First-principles data

(001)-oriented rock-salt ScN surface (Fm-3m, cubic), 15.8 Å film by PBE -> average nearest-neighbour interatomic distance 2.219 Å, vertical distance between the film's topmost and bottommost nuclei 13.43 Å, minimum interatomic distance 2.181 Å
(10-10)-oriented Pt2Al3 surface (P-3m1, trigonal), 14.6 Å film by PBEsol -> average nearest-neighbour interatomic distance 2.487 Å, vertical distance between the film's topmost and bottommost nuclei 13.11 Å, minimum interatomic distance 2.434 Å
ZnO, (110)-oriented film, about 10 Å thick, with Mg for the outermost Zn by PBE -> average nearest-neighbour interatomic distance 1.945 Å, out-of-plane distance between the outermost atoms 8.173 Å, first-neighbor distance from a substitutional site to the film's host atoms 1.883 Å
CrPtTe4 (P-3m1), (10-10) surface, 13.7 Å film by PBEsol -> average nearest-neighbour interatomic distance 2.631 Å, vertical distance between the film's topmost and bottommost nuclei 12.61 Å, minimum interatomic distance 2.563 Å
WGeSi, (001) film, about 12 Å thick ({110} on the underlying tetragonal axes), with Ta for the outermost Ge by PBEsol -> average nearest-neighbour interatomic distance 2.573 Å, out-of-plane distance between the outermost atoms 9.989 Å, first-neighbor distance from a substitutional site to the film's host atoms 2.647 Å
TiSi2, (001)-oriented film, about 8 Å thick, with Zr for the outermost Ti by PBEsol -> average nearest-neighbour interatomic distance 2.549 Å, out-of-plane distance between the outermost atoms 6.846 Å, first-neighbor distance from a substitutional site to the film's host atoms 2.721 Å
(11-20)-oriented rhombohedral NaNbO3 surface (R3c, rhombohedral), 11.0 Å film by r2SCAN -> average nearest-neighbour interatomic distance 1.964 Å, vertical distance between the film's topmost and bottommost nuclei 10.22 Å, minimum interatomic distance 1.778 Å
BiSbTe3 (Cm, monoclinic), free-standing 2D crystal, 2 layers by PBE+D3(BJ) -> average nearest-neighbour interatomic distance 2.923 Å, out-of-plane distance between the outermost atoms 9.812 Å, mean interlayer distance 6.146 Å
MgAg2La (Fm-3m), (110) surface, 7.6 Å film by PBEsol -> average nearest-neighbour interatomic distance 2.981 Å, vertical distance between the film's topmost and bottommost nuclei 5.264 Å, minimum interatomic distance 2.943 Å
GeBi2Te4 (R-3m, rhombohedral), free-standing 2D crystal, 2 layers by rev-vdW-DF2 -> average nearest-neighbour interatomic distance 3.043 Å, out-of-plane distance between the outermost atoms 24.97 Å, mean interlayer distance 13.92 Å
(100)-oriented MgNi2P surface (Pnma, orthorhombic), 9.6 Å film by PBEsol -> average nearest-neighbour interatomic distance 2.298 Å, vertical distance between the film's topmost and bottommost nuclei 8.953 Å, minimum interatomic distance 2.175 Å
Si3H, sheet, with F for the outermost H by PBEsol -> average nearest-neighbour interatomic distance 1.975 Å, out-of-plane distance between the outermost atoms 10.27 Å
(110)-oriented BTaO4 surface (I41/amd, tetragonal), 4.4 Å film by PBEsol -> average nearest-neighbour interatomic distance 1.586 Å, vertical distance between the film's topmost and bottommost nuclei 4.010 Å, minimum interatomic distance 1.469 Å
ordered PtS0.5Se1.5 (Pm, monoclinic), free-standing 2D crystal, 2 layers by rev-vdW-DF2 -> average nearest-neighbour interatomic distance 2.470 Å, out-of-plane distance between the outermost atoms 7.861 Å, mean interlayer distance 5.139 Å
(110)-oriented ordered SnS1.5Te0.5 surface (Imm2, orthorhombic), 10.9 Å film by PBE -> average nearest-neighbour interatomic distance 2.618 Å, vertical distance between the film's topmost and bottommost nuclei 9.341 Å, minimum interatomic distance 2.496 Å
Cr3Fe4 (C2/m), (100) surface, 12.4 Å film by PBEsol (remark: doubtful) -> average nearest-neighbour interatomic distance 2.364 Å, vertical distance between the film's topmost and bottommost nuclei 11.90 Å, minimum interatomic distance 2.293 Å
(10-10)-oriented Cd3MgZn2O6 surface (P31m, trigonal), 10.1 Å film by r2SCAN -> average nearest-neighbour interatomic distance 1.984 Å, vertical distance between the film's topmost and bottommost nuclei 8.880 Å, minimum interatomic distance 1.863 Å
(001)-oriented α-PbO2-type SnO2 surface, 7.9 Å film by PBE -> average nearest-neighbour interatomic distance 2.042 Å, vertical distance between the film's topmost and bottommost nuclei 7.202 Å, minimum interatomic distance 1.996 Å
AlBN2, (11-20) film, about 7 Å thick, with As for the outermost N by PBE -> average nearest-neighbour interatomic distance 1.665 Å, out-of-plane distance between the outermost atoms 7.732 Å, first-neighbor distance from a substitutional site to the film's host atoms 2.113 Å
Al, (10-10)-oriented film, about 7 Å thick, with Ru for the outermost Al by PBE -> average nearest-neighbour interatomic distance 2.571 Å, out-of-plane distance between the outermost atoms 5.090 Å, first-neighbor distance from a substitutional site to the film's host atoms 2.484 Å
(001)-oriented InSe surface (Pnnm, orthorhombic), 6.2 Å film by PBEsol -> average nearest-neighbour interatomic distance 2.564 Å, vertical distance between the film's topmost and bottommost nuclei 4.389 Å, minimum interatomic distance 2.493 Å
orthorhombic NiGe (Pnma), (010) surface, 3.5 Å film by PBE -> average nearest-neighbour interatomic distance 2.390 Å, vertical distance between the film's topmost and bottommost nuclei 2.670 Å, minimum interatomic distance 2.390 Å
HfO2 (Pca21), (010) surface, 15.2 Å film by PBE -> average nearest-neighbour interatomic distance 2.065 Å, vertical distance between the film's topmost and bottommost nuclei 14.34 Å, minimum interatomic distance 1.965 Å
tetragonal YOCl (P4/nmm), (100) surface, 5.9 Å film by PBE -> average nearest-neighbour interatomic distance 2.347 Å, vertical distance between the film's topmost and bottommost nuclei 5.810 Å, minimum interatomic distance 2.175 Å